First-principles data

- a-InGaZnO<sub>4</sub> model prepared by cooling at 3 K/ps, O atom (bonded to 2 In and 2 Zn; 3.53 Å from the defect) at an O vacancy holding two H (charge +2; as one H on metal and a hydroxyl; the missing O was bonded to 1 In, 1 Ga and 1 Zn; nearest metals In at 2.0 Å, Ga at 2.0 Å, Zn at 2.5 Å, Zn at 2.9 Å and Ga at 2.9 Å): DFT (r2SCAN) (remark: such values missed their lab check; a learned potential made the glass) C_Q (e²qQ/h) of ¹⁷O 2.54 MHz, EFG tensor asymmetry 0.41